Calculated properties

| Compound | Space group | Theory | Net magnetic moment [μB per atom] |
|---|---|---|---|
| trigonal SrGaGe$_{2}$ (strontium gallium germanide) | P-3m1, trigonal | r2SCAN+rVV10 | 0.00 |